RPBE on r2SCAN+rVV10 geometries run on lone lithium atom on a free-standing one-layer 1T-ZrS₂ membrane with one missing S atom in the top face (remark: not checked against measurements) finished: activation energy for passing through the sheet from above, starting from the landing site = 2.10 eV, crossing barrier from the lower face to the upper face, with the landed adatom as initial state = 2.01 eV
DD-r2SCAN run on HfZrO₄ (Pc, #7), Pt_{Hf}, net spin 0 μB at charge -2 and 1 μB at charge -3, in a metastable form at charge -3 (remark: one charge is never the lowest (negative U); such barriers missed their lab check, and real ones can be far lower) finished: classical thermal barrier for electron capture from the 1D configuration-coordinate model, starting charge state -2 = 0.01 eV, electron capture barrier from Marcus theory (initial charge state -2) = 0.01 eV
r2SCAN+rVV10 run on wurtzite AlN(0001) capacitor with short-circuited W(110) electrodes, 6 cation planes thick, bcc W strained to fit the film, abrupt single-domain model, planes counted from the interface that the polarization points away from (remark: not checked against measurements) finished: g(EF) for cation layer 1 = 0.011 per eV per cation, g(EF) for cation layer 2 = 0.00090 per eV per cation, g(EF) for cation layer 3 = 0.00013 per eV per cation, g(EF) for cation layer 4 = 0.00052 per eV per cation, g(EF) for cation layer 5 = 0.0038 per eV per cation, g(EF) for cation layer 6 = 0.020 per eV per cation
r2SCAN + harmonic transition-state theory run on a regular Zn-O bond near the interface of amorphous HfO2 on amorphous InGaZn4O7, 0.2 Å into the amorphous HfO2 from interface 1, total charge 0, reaction: among the atoms of Zn-O + H2O, a step that breaks O-Hf and O-H and forms Ga-O, Zn-O, Zn-O, O-Hf and O-H (remark: one path at one site in one model; a more direct path may be much lower; the products have a lower arrangement; only H's modes are counted; no tunnelling; not checked against measurements) finished: H/D KIE for the reverse step at 125 °C = 3.5, H/D KIE for the reverse step at 400 °C = 2.2
r2SCAN run on unsaturated bond on a Ga atom bonded to three N atoms, close to the interface of Si₃N₄ on GaN(11̄00), 0.7 Å into the GaN from interface 1, total charge 0, reaction: Ga• + H2 → Ga-H + H (remark: one path at one site in one model; the end was held apart, and is no minimum; a doubtful saddle; no saddle lies above both ends; not checked against measurements) finished: Ea,rev = 0.00 eV
ωB97M-V//ωB97X-D3(BJ) run on gaseous SiF3(NHMe), name: trifluoro(methylamino)silane finished: energy of the optimised cation relative to the vertically ionised molecule = -0.63 eV
r2SCAN on r2SCAN+rVV10 geometries run on hydroxylated α-cristobalite SiO₂(101) (single silanols, 4.9 OH/nm²), O atom (in Cl2MoO; bonded to Mo) of the adsorbed product of the step O-MoOCl3* + H → O-MoOCl2* + HCl (earlier: MoOCl4 binds at O-H and loses Cl as HCl), coverage 0.61 per nm² (remark: the product may have lower forms) finished: Q_Bader of O (ground state) = -0.74 e, q_Bader(O) with the core hole (hole charge included) = -0.48 e, Bader electron gain ΔN of the adsorbate in response to core ionization (overestimates the transferred charge) = 0.26
rev-vdW-DF2 run on Al(CH₃)Br₂ surface species on an Al₃Ti(110) slab with aluminum termination (remark: this method missed its lab check on binding energies) finished: Gibbs free energy change on adsorption (harmonic) at 200 °C and 10 Pa = -0.55 eV, Gibbs free energy change on adsorption (harmonic) at 300 °C and 10 Pa = -0.29 eV, Gibbs free energy change on adsorption (harmonic) at 400 °C and 10 Pa = -0.03 eV